First-principles data

According to r²SCAN, Mg_Na in disodium acetylide (Immm, No. 71) (site fraction 1/16) has a substitution energy E_sub of 1.1 eV.
According to N12, the (010) surface of Rh5Sn (Cmmm) (5.8 Å film) has a N(E) within ~0.2 eV of E_F of 1.546 states/eV per atom.
According to r²SCAN, a (001)-oriented Sc3GeS2 surface (Immm, No. 71) (t_film = 5.6 Å) has a surface energy per unit area of 1.2 J/m^2.
According to optB86b-vdW, neutral O_i in ordered Si0.5Sn0.5 (Pmm2, No. 25) (24-atom cell, Si-rich growth conditions) (remark: doubtful: it includes the strain energy of another functional's geometry) has a formation enthalpy of -3.5 eV.